Simulation summary

- CV2 [P-3m1, #164], -2.4% strain applied along the [11-20] axis: HISS (remark: doubtful) mean Fermi velocity 3.951 10⁵ m/s
- FrPtO2 [Cmcm]: BEEF-vdW (remark: doubtful: it includes the strain energy of another functional's geometry) energy of formation -0.95 eV per atom
- WH [P63/mmc]: DFT (LDA) density of states within about 0.4 eV of the Fermi level 0.367 states/eV per atom
- Ir2RhTa [P4/mmm, #123]: DFT-PBEsol density of states within about 0.2 eV of the Fermi level 0.392 states/eV per atom, mean Fermi velocity 6.096 10⁵ m/s, shear modulus (Hill average) 207.6 GPa, Young's modulus (Hill average) 516.3 GPa, elastic constant C11 546.0 GPa, elastic constant C12 217.8 GPa